Computed values

When the reaction O-TaCl2(OH)2* + H2O → O-TaCl(OH)3* + HCl (co-reactant's ligand exchange; following O-H* + TaCl5 → O-TaCl4* + HCl and then O-TaCl4* + H2O → O-TaCl3(OH)* + HCl and then O-TaCl3(OH)* + H2O → O-TaCl2(OH)2* + HCl; the grafted Ta is bonded to one O and one OH of the surface) on α-cristobalite SiO2(101) with 4.9 single silanols per nm² (1.63 nm² cell) is calculated with transition-state theory on rev-vdW-DF2//r2SCAN+rVV10 (remark: r2SCAN+rVV10 missed its lab check on barriers; the products lie above the transition state; the saddle may be that of another motion), the log10 surface reaction rate constant (s⁻¹, from the adsorbed state, 300 °C) is 6.7 and the log10 surface reaction rate constant (s⁻¹, from the adsorbed state, 400 °C) is 7.6. We ran r2SCAN ΔSCF on r2SCAN+rVV10 geometries on a C atom (bonded to H, N and 2 C; C-N 1.48 Å, C-C 1.52 to 1.53 Å) of intact adsorbed SiH3(NiPr2) on clean Ru(0001) surface (surface concentration Γ = 0.99 nm⁻²) (remark: not checked against measurements; at best metastable, as a reacted form is lower) and found that its core-level C 1s binding-energy shift (relative to C bonded to H, N and 2 C in gaseous SiH3(NiPr2), 1.47, 1.53 and 1.53 Å from its heavy neighbours, after adding the adsorbate-free surface's work function) is -0.95 eV, its initial-state part of the C 1s shift (relative to C bonded to H, N and 2 C in gaseous SiH3(NiPr2), 1.47, 1.53 and 1.53 Å from its heavy neighbours, after adding the adsorbate-free surface's work function) is 1.25 eV and its final-state (screening) part of the C 1s shift (relative to C bonded to H, N and 2 C in gaseous SiH3(NiPr2), 1.47, 1.53 and 1.53 Å from its heavy neighbours, after adding the adsorbate-free surface's work function) is -2.20 eV. We ran r2SCAN meta-GGA on an O atom (bonded to 2 In and 1 Ga; 2.79 Å from the defect) at an O vacancy holding one H (charge -1; as H on metal; the missing O was bonded to 1 In and 2 Ga; nearest metals Ga at 1.6 Å, In at 1.7 Å, Ga at 2.1 Å, In at 3.5 Å and In at 3.6 Å) in In-Ga-Zn oxide (amorphous, 4:1:1 metal atomic ratio) (remark: such values missed their lab check; a learned potential made the glass; it may ionize in a larger cell; metals trap two of the electrons, and in HSE06 such forms are almost never as stable as charge +1) and found that its ¹⁷O quadrupole coupling C_Q (eQV_zz/h) is 3.46 MHz and its EFG asymmetry parameter η is 0.80. We ran LAK on r2SCAN geometries on an O atom (bonded to 4 Zn; 3.27 Å from the defect) at an O vacancy (charge +2; the missing O was bonded to 2 Ga and 1 Zn; nearest metals Ga at 1.9 Å, Zn at 2.2 Å, Zn at 3.3 Å, Zn at 3.5 Å and Zn at 3.5 Å) in amorphous Ga-Zn mixed oxide with a molar Ga-to-Zn ratio of 1:5 (remark: such values missed their lab check; a learned potential made the glass; includes a lasting rearrangement of the glass) and found that its ¹⁷O quadrupole coupling C_Q (eQV_zz/h) is 2.97 MHz. We ran rev-vdW-DF2 on the reaction H2* → 2 H* on Si-terminated TaSi2(10-12) precovered with 5.2 Cl per nm² (1.53 nm² cell) and found that its H···H distance in the TS, breaking bond is 1.17 angstrom, its magnitude of the TS imaginary frequency with the slab atoms held fixed is 941 cm^-1, its net Bader charge of the adsorbate at the transition state is -0.36 e and its zero-point energy correction to the forward activation energy is -0.01 eV. We ran RPBE on r2SCAN geometries on K diffusing by the vacancy mechanism in rhodium silicide (RhSi) [Pnma] (replacing silicon, paired with a silicon vacancy, b the shortest and c the longest axis) (remark: not checked against measurements; the host rearranges differently round the pair and the lone vacancy) and found that its solute–vacancy binding energy (positive = attractive) is 1.52 eV. We ran PBEsol on HSE06 geometries on the complex formed by Se on the P site and a P vacancy defect in zinc-blende InP [F-43m] (charge +1, spin 1/2, about C1 symmetry, nucleus: In with 3 P at 2.56 to 2.62 Å and 1 In at 3.29 Å, 4.1 Å from the atom with the most spin) (remark: this charge is never the stable one) and found that its spin density integrated over the atom's Voronoi cell is 0.149 electrons. When Rh on the Si site in 4H-SiC (4H polytype, charge 0, spin 1/2, on the hexagonal site of Si, about Cs symmetry, nucleus: C with 4 Si at 1.88 to 1.89 Å, 4.77 Å from the atom with the most spin, mean of 2 alike) is calculated with r2SCAN on HSE06 geometries (remark: in a test radical the isotropic part was over 25% off the all-electron value), the isotropic ¹³C hyperfine coupling constant is 13.0 MHz and the b(¹³C) (where A∥ = a + 2b) is 1.48 MHz. When an O atom (neighbours Ga at 1.78 Å (which has 4 O), In at 2.05 Å (5 O), In at 2.18 Å (6 O)) in In-Ga-Zn oxide (amorphous, 2:3:1 metal atomic ratio) (pristine, quenched model 5) is calculated with r2SCAN meta-GGA (remark: not checked against measurements; a learned potential made the glass), the O 1s BE shift (initial state only) vs. mean O BE of the defect-free film is -0.18 eV. When an O vacancy near the interface of HfO2/SiO2 on Si(001) (3.6 Å into the amorphous HfO2 from interface 3, the second interface of SiO2 with HfO2, at a site bonded to 3 Hf) is calculated with HSE06 hybrid DFT (remark: one site in one model), the net spin moment of the cell at charge +2 is 0.00 Bohr magnetons and the closest Hf–Hf distance across the vacancy at charge +2 is 3.33 angstrom. We ran a mean-field microkinetic model on optB88-vdW//rev-vdW-DF2 (worse than guessing on published processes) on thermal ALD of MoSi2 on Si-terminated hexagonal MoSi2(10-11) from Mo(C6H6)2, then SiH3Cl (doses: 10 Pa for 2 s then 100 Pa for 10 s, with 5 s purges) (remark: this model missed its lab check; the model has no sink for the precursor's carbon, so any that stays limits growth; some by-products' volatility is assumed; no growth of MoSi2, with solid SiC favoured; that may be false, as this functional puts deposition too far uphill; not yet steady; the lack of growth may be false, as a ligand can't leave in the model) and found that its net growth per cycle of molybdenum at a deposition temperature of 300 °C is 0.012 atoms/nm² and its net growth per cycle of silicon at a deposition temperature of 300 °C is 0.024 atoms/nm². We ran harmonic transition-state theory on optB88-vdW//rev-vdW-DF2 on SiBrCH3* → CH3* + SiBr* on the Si-terminated ZrSi2(021) surface (c < a < b) (remark: the same calculation in rev-vdW-DF2 missed its lab check on barriers) and found that its 200 °C forward rate constant, log10(k/s⁻¹) is -2.3, its 300 °C forward rate constant, log10(k/s⁻¹) is 0.2, its 400 °C forward rate constant, log10(k/s⁻¹) is 2.1 and its lg(k_rev/s⁻¹) at 300 °C, site-normalised, unit coverages is -3.7. We ran transition-state theory on r2SCAN+rVV10 with PBEsol's prefactor on a single Cr adatom at a B step (with a triangular microfacet) of Rh(111) (remark: this method missed its lab check on barriers; the slab's magnetism may be an artefact; the prefactor is assumed, and may be tenfold off) and found that its rate constant k(25 °C) per path for descent of the step by the exchange mechanism is 97000 s⁻¹, its rate constant k(100 °C) per path for descent of the step by the exchange mechanism is 3e+06 s⁻¹, its rate constant k(250 °C) per path for descent of the step by the exchange mechanism is 1.5e+08 s⁻¹ and its rate constant k(400 °C) per path for descent of the step by the exchange mechanism is 1.3e+09 s⁻¹. We ran HISS + one-dimensional multiphonon theory with HSE06 coupling on Al on Hf's site next to Al on Hf's site in monoclinic HfO2 [P21/c] (net spin 1 μB at charge +1 and 0 μB at charge 0) (remark: the same atoms are lower as another defect; the host also self-traps holes; near or past the s-wave limit, so it only shows fast capture; such values missed their lab check badly, and real capture can be far faster) and found that its σ_p (direct multiphonon, 300 K, q = 0) is 1.5e-14 cm². We ran r2SCAN+rVV10 on the reaction Pd(CH3CN)* + CH3CN(g) → Pd(CH3CN)2* at a top Pd atom (originally bonded to 4 Cl) on α-PdCl2 (110) (1.55 nm² supercell) (remark: not checked against measurements; a state may be metastable) and found that its ligand-uptake reaction energy is -0.74 eV. We ran HISS on Sn_Ga near the a-Al2O3/a-InGaZnO4 interface (0.4 Å deep in the a-InGaZnO4 layer measured from interface 2, bonded to 5 O) (remark: one site in one model; shallow levels aren't counted) and found that its thermodynamically stable charge state for all Fermi levels in the gap of amorphous InGaZnO4 is 1 e. We ran RPBE//r2SCAN+rVV10 on the reaction N(g) → N(surface) on clean Al(100) surface after uptake of 3.1 N atoms/nm² (1.27 nm² supercell) (remark: r2SCAN+rVV10 missed its lab check; a rebuilt layer, which a real surface needn't reach) and found that its avg. reaction energy, zero to current coverage is -6.13 eV. We ran rev-vdW-DF2 on Al(C2H5)3* → Al(C2H5)2* + C2H5* over NiAl(110) terminated by Al and Ni, PF3 precoverage 2.1 nm⁻² (supercell area of 0.94 nm²) (remark: this method missed its lab check on clean surfaces' barriers) and found that its E_a from the adsorbed reactant is 0.06 eV, its transition-state level on the energy profile, with the gas-phase reactant as zero is -1.05 eV and its ΔΔE_TS (covered − clean, each vs. gas phase) is -0.07 eV. When Ir(C2H4)2Cp adsorbed on Ir(100) is calculated with r2SCAN+rVV10//rev-vdW-DF2 (remark: the same calculation in rev-vdW-DF2 missed its lab check on binding energies), the adsorption Gibbs free energy ΔG_ads(T, p) at T = 200 °C and p = 10 Pa, harmonic approximation is -0.69 eV, the adsorption Gibbs free energy ΔG_ads(T, p) at T = 300 °C and p = 10 Pa, harmonic approximation is -0.42 eV and the adsorption Gibbs free energy ΔG_ads(T, p) at T = 400 °C and p = 10 Pa, harmonic approximation is -0.14 eV. When Ti on In's site in InAlP2 [P-4m2] (with the pure elements as reservoirs) is calculated with r2SCAN with HSE06 band edges (remark: not checked against measurements), the defect formation energy at mid-gap is -0.10 eV and the lowest-formation-energy charge state at midgap is 0.00 e. When a Si-site vacancy with H added, near the interface of SiO2 on the polar faces of 4H-SiC (0.7 Å deep in 4H-SiC, interface 1, Si-face (0001) 4H-SiC/SiO2) is calculated with HSE06 hybrid DFT (remark: one site in one model; not checked against measurements), the H binding energy at fixed charge state q = -2 (free-atom reference, positive = bound) is 4.32 eV, the H binding energy at fixed charge state q = -3 (free-atom reference, positive = bound) is 4.47 eV and the H binding energy E_b (free-atom reference, positive if bound, E_F at the 4H-SiC CBM) is 4.47 eV. When the gas-phase ligand exchange SiH(N(CH3)2)3 + Al(CH3)3 → SiH(CH3)(N(CH3)2)2 + Al(N(CH3)2)(CH3)2 is calculated with PBE0-D3(BJ)//ωB97X-D3(BJ) (remark: not checked against measurements; a lower saddle may exist), the enthalpy barrier at 298 K with respect to the free reactants on the singlet potential energy surface is 25.5 kJ/mol. We ran rev-vdW-DF2 on atomic O on the Si-terminated PtSi(011) surface (axes b < a < c, the most weakly bound atom of an adsorbed layer of 5.1 O atoms/nm² (4 per cell), with the others left on the surface, most stable site) (remark: the layer reconstructs the surface, and other reconstructions may be lower) and found that its largest shift in a host atom's position caused by all oxygen atoms in the cell is 1.69 angstrom and its O-induced host strain energy (supercell total for all O atoms) is 3.21 eV. We ran DD-PBE0 on r2SCAN geometries on a-SiO2 (1 OH : 6 Si) with a single Co interstitial (q = -1, midgap Fermi level, mean over the most stable site in each supercell) (remark: not checked against measurements; the glass is a bond-switching model; an electronic state is unsure) and found that its insertion energy relative to an isolated Co atom is 1.48 eV. When Ni(dmap)2 adsorbed on Ni/Si-terminated NiSi(111) precovered with 13.0 Si per nm² (1.54 nm² cell, dmap: 1-dimethylamino-2-propoxide) is calculated with RPBE//rev-vdW-DF2 (remark: the same calculation in rev-vdW-DF2 missed its lab check on clean surfaces; an adsorbed state may be short-lived; the search may have missed a lower arrangement of the layer; the clean surface was searched harder than the layer; it binds differently on the clean surface), the ΔΔE_ads vs. clean surface (positive = weaker binding) is 2.47 eV. When the removal of one surface atom as CuF(g) on initially bare Cu(100), after adsorbing 3.9 F per nm² (1.01 nm² cell) is calculated with rev-vdW-DF2//r2SCAN+rVV10 (remark: not checked against measurements; an upper bound), the minimum removal energy over the sites sampled, any ligands coming from the surface is 3.36 eV. When a Ti interstitial defect in wurtzite AlN [P6_3mc] (+2 charge state with 2 unpaired e⁻) is calculated with r2SCAN + T-matrix (remark: not checked against measurements; the defect's scattering is probably a little low; a charged defect's resonance can depend on the cell's size; leaves out scattering by the defect's spin or reorientation), the f_res,min from the phonon scattering phase shifts, sharp or broad resonance is 4.6 THz. We ran LAK on r2SCAN geometries on an O atom (bonded to 1 In and 2 Ga; 3.28 Å from the defect) at an O vacancy (charge 0; the missing O was bonded to 3 Ga; nearest metals Ga at 1.7 Å, Ga at 2.2 Å, Ga at 2.2 Å, Ga at 3.4 Å and Ga at 3.5 Å) in amorphous In-Ga oxide (In:Ga = 1:5) (remark: such values missed their lab check; a learned potential made the glass; includes a lasting rearrangement of the glass) and found that its ¹⁷O quadrupole coupling C_Q (eQV_zz/h) is 4.38 MHz. We ran RPBE on an interfacial Si dangling bond with two Si and one Ge neighbours at SiO2 on Si0.5Ge0.5(001) coherently strained to Si (0.8 Å into the Si0.5Ge0.5 from interface 2, total charge 0, reaction: Si-H + H2O → Si-OH + H2) (remark: one path at one site in one model; not checked against measurements) and found that its initial-state energy E_IS referenced to the isolated neutral passivated dangling bond and H2O(g) is 0.95 eV, its transition-state energy E_TS referenced to the isolated neutral passivated dangling bond and H2O(g) is 2.06 eV and its final-state energy E_FS measured from the neutral passivated site and gas-phase H2O at infinite separation is 0.75 eV. When substitutional Zr on one Al site 1.1 Å below the Al-terminated Al3Ti(110) surface is calculated with rev-vdW-DF2, the height of the zirconium atom over the uppermost atoms of the pristine surface is -1.21 angstrom, the Zr offset from the lattice site is 0.10 angstrom, the distance from the zirconium atom to its nearest titanium neighbor is 2.75 angstrom, the distance from the zirconium atom to its nearest aluminum neighbor is 2.87 angstrom, the QTAIM charge of Zr is 0.49 e and the maximum relaxation distance of any host atom is 0.10 angstrom. We ran r2SCAN on HSE06 geometries on Ga on Hf's site next to N on O's site in HfZrO4 [Pc] (polar orthorhombic phase, Hf and Zr in alternate (001) planes, charge -1, spin 1/2, on the O site with 2 Hf and 1 Zr at a mean 2.11 Å, about C1 symmetry, nucleus: Ga with 1 N at 1.95 Å and 5 O at 2.00 to 2.15 Å, part of the defect, 1.95 Å from the atom with the most spin) (remark: this charge is never the stable one; the isotropic part lacks core polarization; in a test radical the isotropic part was over 25% off the all-electron value) and found that its A_iso(⁶⁹Ga) is -176 MHz and its ⁶⁹Ga anisotropic hyperfine parameter b (A∥ = a + 2b) is 2.76 MHz. When CHNH2* dissociating to CHNH* + H* on Al/Cu-terminated θ-CuAl2(101) is calculated with r2SCAN+rVV10//rev-vdW-DF2 (remark: not checked against measurements), the energy change of the surface reaction, each species adsorbed on its own is -0.37 eV.